| Formula | Case | Functional | Remark | Result |
|---|---|---|---|---|
| amorphous SiO2 slab bearing 4.1 OH per square nanometer of surface | band of the symmetric C-H stretch of CH3 bonded to N (3 modes per cell) at the reacting site before the step O-H* + O-Hf(NEtMe)3* → (O)2Hf(NEtMe)2* + HNEtMe (earlier: Hf(NEtMe)4 binds at O-H and loses NEtMe as HNEtMe), 1.5 nm² cell | rev-vdW-DF2 | not checked against measurements; one small patch, and a learned potential made the glass | IR intensity per cell with the field normal to the surface 80 km/mol |
| clean Si(111)-2×2 with adatoms | band of the antisymmetric deformation of BH3 bonded to Si (2 modes per cell) at the reacting site after the step B2H6(g) → BH3* + BH3(g) (at an adatom and the nearest rest atom (bare Si and bare Si)), 1.5 nm² cell | GGA-PBEsol | not checked against measurements; the product may have lower forms; rough, from few k-points | absolute IR intensity A per cell (E ∥ surface, both directions summed) 73 km/mol |